KYS2 [R-3m, #166]; HSE; computed smallest direct gap 4.109 eV; hole mass (harmonic mean over directions) 0.568 m_e
TiBr2I2 [Cmmm, #65], sheared by +5.4% between the [001] and [100] axes; rev-vdW-DF2; energy relative to the unstrained cell 1.914 meV/atom; shear stress 0.352 GPa
PtPdSi2 [P21/m, #11], (010) in-plane biaxial strain of +3.6%; r²SCAN; volume 15.3 Å³ per atom
Fe5Pt4Ni [P4/mmm], -0.75% uniaxial strain along [001]; EAM (force field); energy relative to the unstrained cell 0.084 meV/atom; uniaxial stress, positive in tension -0.261 GPa
ErPdAs2 [P4/nmm, #129]; HSE (remark: not the ground state); density of states within about 0.2 eV of the Fermi level 1.125 states/eV per atom; spin polarisation near the Fermi level -63.11 %; largest spin moment on one atom 2.508 μB
SeO2 [P42/mbc], -3.6% uniaxial strain along [100], other dimensions held; HSE06+D3(BJ); computed band gap 4.93 eV
Sr2SnF8 [C2/m, #12]; HSE; computed smallest direct gap 6.715 eV; median energy of the optical transitions 15.98 eV
Pt5AgP [P4/mmm]; PET-OMat-S (machine-learned potential); volume 15.8 Å³ per atom
NiAu6 [R-3m, #166]; rSCAN; density of states within about 0.2 eV of the Fermi level 0.397 states/eV per atom
Cu3Au-type PdCu3; DFT-LDA; density of states within about 0.2 eV of the Fermi level 0.392 states/eV per atom; mean Fermi velocity 6.799 10⁵ m/s
CsPdBr3 [P63/mmc]; GGA-PBEsol; volume 28.9 Å³ per atom
Zr4Ni5Pt3Sn4 [P-43m, #215]; r²SCAN; volume 16.6 Å³ per atom